{"formula": "Be16Si16As31P", "sg": "C2", "xc": "r²SCANh", "E_form [eV/atom]": -0.32}
{"formula": "Li24Mn3GeCl32", "sg": "I4/mmm", "xc": "r²SCAN+U", "E_form [eV/atom]": -1.93}
{"formula": "AgSbTe", "sg": "C2/m", "xc": "r²SCAN+rVV10", "E_form [eV/atom]": 0.03}
{"formula": "LiNi3AlO5", "sg": "C2/m", "xc": "r²SCAN+U", "E_form [eV/atom]": -1.93}
{"formula": "Ni5Ir", "sg": "C2/m", "xc": "r²SCAN+rVV10", "E_form [eV/atom]": 0.01}
{"formula": "Ta4Al2C", "sg": "Fd-3m", "xc": "r2SCAN", "E_form [eV/atom]": -0.43}
{"formula": "Ag4Sn", "sg": "I4/m", "xc": "r2SCAN", "E_form [eV/atom]": 0.03}
{"formula": "SrMg4Pd2", "sg": "P4_2/mnm", "xc": "r²SCAN+rVV10", "E_form [eV/atom]": -0.45}
{"formula": "tetragonal praseodymium vanadate", "sg": "I4_1/amd", "xc": "r²SCAN+rVV10", "E_form [eV/atom]": -3.27}
{"formula": "Mo24Si7P", "sg": "Im-3", "xc": "r2SCAN", "E_form [eV/atom]": -0.31}
{"formula": "CrSb7As24Te48", "sg": "Cm", "xc": "r²SCAN+rVV10", "E_form [eV/atom]": -0.02}
{"formula": "TiGa", "sg": "Pnma", "xc": "r2SCAN", "E_form [eV/atom]": -0.48}
{"formula": "LiVO3 (lithium metavanadate)", "sg": "R-3", "xc": "r2SCAN", "E_form [eV/atom]": -2.52}
{"formula": "ZrS (zirconium monosulfide)", "sg": "P6_3/mmc", "xc": "r²SCAN+rVV10", "E_form [eV/atom]": -1.80}
{"formula": "CePd2In", "sg": "P6_3/mmc", "xc": "r2SCAN", "E_form [eV/atom]": -0.80}
{"formula": "ZrGeO3", "sg": "R-3", "xc": "r²SCAN+rVV10", "E_form [eV/atom]": -2.58}